r2SCAN+rVV10 run on AlN(0001) (top-layer Al sites: 75% Al-NH2, 25% Al-NH3), etch step *Al + *NH2 + HF(g) + H2O(g) → *Al-F + H2O(g) + NH3(g) (HF turning NH2 into NH3, with H2O as the proton's relay), in-plane cell area of 1.00 nm² (remark: not checked against measurements; includes a rearrangement after desorption; the polar slab has an unscreened field) finished: desorption energy of both gaseous products = -1.85 eV
RPBE//r2SCAN+rVV10 run on α-quartz SiO2(0001) with a geminal silanol density of 9.7 nm⁻², etch step (*O)SiF3 + HCl(g) + H2O(g) → *OH + H2O(g) + SiClF3(g) (HCl breaking the last Si-O back bond, with H2O as the proton's relay; once the site has reacted with 1 HF), in-plane cell area of 1.44 nm² (remark: not checked against measurements; a better way to the gas may need less) finished: desorption energy of both gaseous products = 0.23 eV
HSE06-D3(BJ)//r2SCAN+rVV10 run on aminated m-HfO2(001) with 3.8 bridging NH2 and 3.8 bridging OH per nm², etch step *Hf + *NH2 + HF(g) + H2O(g) → *Hf-F + H2O(g) + NH3(g) (HF turning NH2 into NH3, with H2O as the proton's relay), cell area 1.06 nm² (remark: not checked against measurements; a better way to the gas may need less; the surface is metastable, as it has a lower form) finished: desorption energy of both gaseous products = 1.76 eV